LAK on r2SCAN geometries gives heavily doped Ge (Fd-3m) with Bi substituting for 0.781% of the host atoms (3.4×10²⁰ cm⁻³) (periodic charge-neutral doping, pristine r2SCAN lattice constants, SOC not included, using the L-valley conduction band edge) (remark: not checked against measurements; the sampled k-points may miss some valleys) a Fermi level position above the CBM (pristine host, same electron density, compensating jellium) of 0.271 eV.
TASK on r2SCAN geometries predicts that In2O3 (Ia-3) with Hf on 3.12% of the In sites (9.5×10²⁰ cm⁻³) (periodic array of neutral dopants, site beside 6 O, at the undoped r2SCAN lattice, site symmetry 2, no spin-orbit coupling) (remark: not checked against measurements; another form is close in energy, and other methods may prefer it) has an EF relative to the CB edge (undoped host, rigid bands, equal number of added electrons) of 1.110 eV and a rigid-band DOS at EF of the host at the same n-type carrier concentration of 1.6e+21 per eV per cm³.
HSE06 on r2SCAN geometries predicts that In2O3 (Ia-3) with Ge on 6.25% of the In sites (1.9×10²¹ cm⁻³) (periodic array of neutral dopants, site beside 6 O, at the undoped r2SCAN lattice, site symmetry -3, no spin-orbit coupling) (remark: not checked against measurements; another form is close in energy, and other methods may prefer it) has a penetration of the Fermi level into the conduction band of 1.786 eV.
TASK on r2SCAN geometries predicts that SnO2 (P42/mnm) with Cl on 3.12% of the O sites (1.7×10²¹ cm⁻³) (periodic array of neutral dopants, at the undoped r2SCAN lattice, site symmetry mm2, no spin-orbit coupling) (remark: not checked against measurements; another form is close in energy, and other methods may prefer it) has a penetration of the Fermi level into the conduction band of 1.461 eV.